Computed values

| Formula | Space group | System | observed | Method | Remark | Surface energy [J/m2] |
|---|---|---|---|---|---|---|
| cupric oxide(101) | P4$_2$/mmc | 5.0 Å thick film | - | GGA-PBEsol | - | 0.61 |
| PtRu2GaAl2 | Cmmm | (100) surface, 8.5 Å film | - | GGA-PBEsol | doubtful: it includes the strain energy of another functional's geometry | 2.26 |
| LiAg$_3$Cl$_4$(100) | C2/m | 6.4 Å thick film | - | GGA-PBE | - | 0.22 |
| silver(11$\bar{2}$0) | R$\bar{3}$m | 5.7 Å thick film | Ag (Fm-3m): mean surface energy = 1.14 J/m² | SCC-DFTB (tight binding) | - | 1.18 |
| ordered CoGe$_{0.5}$Si$_{0.5}$(001) | P2$_1$ | 13.4 Å thick film | - | MACE-MPA-0 (machine-learned potential) | - | 1.73 |
| AuIn(110) | P4/mmm | 13.4 Å thick film | - | PET-OMAD-S (machine-learned potential) | - | 0.46 |
| fcc iridium(001) | Fm$\bar{3}$m | 17.3 Å thick film | - | GGA-PBEsol | - | 3.39 |
| ZrTiSn2 | Pmn21 | (100) surface, 6.3 Å film | - | GGA-PBEsol | - | 1.32 |
| GaAl3O6 | R-3 | (11-20) surface, 9.8 Å film | - | LDA | doubtful: it includes the strain energy of another functional's geometry | 1.89 |
| ferroelectric lithium tantalate(11$\bar{2}$0) | R3c | 7.7 Å thick film | - | GGA-PBE | - | 1.35 |
| TiVO$_4$(010) | Cmmm | 6.5 Å thick film | - | PET-OMat-S (machine-learned potential) | - | 0.36 |
| Ga3AlAs3Sb | Cm | (010) surface, 4.1 Å film | - | MACE-MPA-0 (machine-learned potential) | - | 0.49 |